Calculated properties

Crystal  Symmetry  System  Functional  Remark  Result
BaCa2RhIn  P4/mmm  -  r²SCAN  -  field gradient Vzz (Ba) 2.18 ×10²¹ V/m²; field gradient's asymmetry (Ba) 0.00; quadrupole coupling size (Ba) 12.4 MHz; highest NQR line (Ba) 6.22 MHz; field gradient Vzz (Ca) -5.23 ×10²¹ V/m²; field gradient's asymmetry (Ca) 0.11
AuVHf2N  P4/mmm, no. 123  197Au Mössbauer spectrum  r²SCAN  -  quadrupole splitting (Au) -0.96 mm/s; field gradient Vzz (Au) -9.02 ×10²¹ V/m²; field gradient's asymmetry (Au) 0.00
Ti2PaSr3O9  P-3m1, no. 164  -  HSE06  -  calculated least direct gap 0.55 eV
MgSnAsP  I212121  -  r2SCAN+rVV10  -  rms displacement at 298 K (As, a) 0.103 Å; rms displacement at 298 K (As, b) 0.103 Å; rms displacement at 298 K (As, c) 0.103 Å; rms displacement at 298 K (P, a) 0.102 Å; rms displacement at 298 K (P, b) 0.099 Å; rms displacement at 298 K (P, c) 0.104 Å
polar orthorhombic zirconium(IV) oxide  -  Ru dopant on a Zr site (Ru_Zr)  r2SCAN with HSE06 band edges  -  emission width at 300 K (hole capture at charge -1) 0.58 eV
IrPtAl2  P4/mmm  -  r²SCAN  -  field gradient Vzz (Pt) -10.2 ×10²¹ V/m²; field gradient's asymmetry (Pt) 0.00; field gradient Vzz (Ir) -6.89 ×10²¹ V/m²; field gradient's asymmetry (Ir) 0.00; quadrupole coupling size (Ir) 136 MHz; highest NQR line (Ir) 67.9 MHz
Al3Ir2CoZr3  P-62m, no. 189  -  r²SCAN  -  field gradient Vzz (Ir) 41.1 ×10²¹ V/m²; field gradient's asymmetry (Ir) 0.00; quadrupole coupling size (Ir) 811 MHz; highest NQR line (Ir) 406 MHz
Ba2Si5N8  Pmn2_1, no. 31  Tb dopant on a Ba site (Tb_Ba), 2a site (0, 0.14, 0.37), most favorable growth conditions for the defect  r2SCAN with HSE06 band edges  further charges may be stable  formation energy with Fermi level in mid gap 0.48 eV
SnTiCa2Si2O10  P-1, no. 2  Al dopant on a Ti site (Al_Ti), defect formation energy minimized over growth conditions  r2SCAN with HSE06 band edges  -  formation energy with Fermi level in mid gap 0.77 eV
CuInSiS4  I-4  -  GW (G0W0 from r2SCAN)  -  calculated least direct gap 2.87 eV; quasiparticle weight at valence top 0.71; quasiparticle weight at conduction bottom 0.79; calculated band gap with spin-orbit coupling 2.83 eV; calculated least direct gap with spin-orbit coupling 2.84 eV
Ir3RuBa2O12  Cm, no. 8  -  r²SCAN  -  states at Fermi level with spin-orbit coupling 0.30 per eV per atom
Sc2AuAl3  Pmm2  -  r²SCAN  -  field gradient Vzz (Au) 33.8 ×10²¹ V/m²; field gradient's asymmetry (Au) 0.21; quadrupole coupling size (Au) 446 MHz; highest NQR line (Au) 225 MHz
Nb4FeP  P4/mcc  -  r²SCAN  -  Curie temperature 248 K; mean field temperature 322 K; Curie Weiss temperature 322 K; magnon bandwidth 225 meV
FeLa2RaS5  I4/mcm, no. 140  -  r2SCAN shifted to the HSE06 gap  -  direct absorption at 589 nm 32 per μm
In3Pt2Sc3  P-62m, no. 189  -  r²SCAN  -  field gradient Vzz (Pt) 24.6 ×10²¹ V/m²; field gradient's asymmetry (Pt) 0.00
C4H10CuIN2  C2/m, no. 12  p-type carriers  HSE06 with spin–orbit coupling  -  Seebeck coefficient at 900 K (doping 1e+18 per cm³) 744 μV/K; Seebeck coefficient at 900 K (doping 1e+19 per cm³) 545 μV/K; Seebeck coefficient at 900 K (doping 1e+20 per cm³) 346 μV/K; Seebeck coefficient at 900 K (doping 1e+21 per cm³) 145 μV/K
M'-type yttrium orthotantalate  -  antisite Ta on the Y sublattice (Ta_Y)  r2SCAN with HSE06 band edges  -  transition level below conduction band (-2/-3) 0.12 eV
K3Na2IrO6  C2/m  193Ir Mössbauer spectrum  r²SCAN  -  quadrupole splitting (Ir) 0.98 mm/s; field gradient Vzz (Ir) 5.83 ×10²¹ V/m²; field gradient's asymmetry (Ir) 0.76
hafnium(IV) oxide  Pca2_1, no. 29  W dopant on a Hf site (W_Hf), defect formation energy minimized over growth conditions  r2SCAN with HSE06 band edges  further charges may be stable  formation energy with Fermi level in mid gap 0.77 eV
Ir2Ni  Immm, no. 71  193Ir Mössbauer spectrum  r²SCAN  -  quadrupole splitting (Ir) -0.92 mm/s; field gradient Vzz (Ir) -5.99 ×10²¹ V/m²; field gradient's asymmetry (Ir) 0.03
KMn(CO3)F  P-6c2  -  r2SCAN with spin–orbit coupling  -  magnetic anisotropy constant 0.026 MJ/m³; magnetic anisotropy energy 0.015 meV per magnetic atom
amorphous Se-Ga (22 at.% Ga, balance Se)  -  -  r2SCAN with HSE06's shift  -  calculated Tauc gap 1.426 eV
Ga2MnTi3C2  P3m1, no. 156  -  r2SCAN with spin–orbit coupling  -  orbital moments (spins along c, Mn) 0.009 μB; orbital moments (spins along a, Mn) 0.011 μB
Fe2Cu4Y2Sr4O15  Fmmm, no. 69  -  r2SCAN with spin–orbit coupling  -  magnetic anisotropy constant 0.31 MJ/m³; magnetic anisotropy energy 0.11 meV per magnetic atom